Computed values

With HSE06 on r2SCAN geometries, we obtain for an O atom (bonded to 3 In and 1 Zn; 3.74 Å from the defect) at interstitial H (charge -1; as H on metal; nearest metals In at 1.8 Å, Zn at 2.0 Å, Ga at 2.9 Å, Ga at 3.0 Å and Ga at 3.2 Å) in amorphous form of InGaZnO4 (remark: such values missed their lab check; a learned potential made the glass; usually not the lowest form at this charge; includes a lasting rearrangement of the glass) a NQCC C_Q for ¹⁷O of -2.60 MHz.